According to r²SCAN+U, CoBO3 (space group R-3c) has a modulus of rigidity (G) of 162 GPa and a Young modulus of 397 GPa. According to r2SCAN, RbLiMg₂Al₂V₄Si₁₆O₄₈ (space group P1̄) has a modulus of rigidity (G) of 23 GPa and a Young modulus of 58 GPa. According to r2SCAN, ScZrMnAl3 (space group P-3m1) has a mean energy for a set of vacant lattice sites of 2.15 eV. At the r2SCAN level, LiPtRhO₄ (space group P2/m) shows a heat of formation of -1.03 eV atom⁻¹. According to r²SCANh, Cu₁₆TcB₁₅S₃₂ (space group P4̄) has a heat of formation of -0.46 eV atom⁻¹. According to r2SCAN, HfTaW₂C₄ (space group P3̄m1) has a cell volume per atom of 10.9 A^3/atom. According to r2SCAN, the (310) surface of Sc₅GaS₄ (space group I4/m) has an adsorption energy of the undissociated NH₃ molecule with the r²SCAN meta-GGA of -0.93 eV. According to r2SCAN, Ce₂Y₂UO₁₀ (space group R3̄m) has a modulus of rigidity (G) of 80 GPa and a Young modulus of 209 GPa.